Co(0001) on WSi2(001) (molybdenum disilicide structure); r2SCAN+rVV10; interfacial distance 1.82 Å
film of Hf on InP(110); r2SCAN with HSE06 band edges (remark: this method failed a lab check: a barrier's change between two contacts on one III–V crystal; this method failed a lab check: a barrier's change between two nitrides or other such compounds on Si or Ge); E<sub>c</sub> − E<sub>F</sub> at the interface 0.32 eV; E<sub>F</sub> − E<sub>v</sub> at the interface 1.02 eV